DFT results

Compound, Symmetry, System, Method, Remark, Result
HfCo2, Fd-3m, -, DFT (PBEsol), doubtful, spin polarization ratio near the Fermi energy -32.58 %; maximum site-projected spin moment 0.586 Bohr magnetons
ZnAl2, No. 164, "-3% (0001) biaxial strain, out-of-plane dimension fixed", PET-OMAD-S (machine-learned potential), -, lowest optical phonon frequency at Γ (imaginary shown as negative) 111.4 cm^-1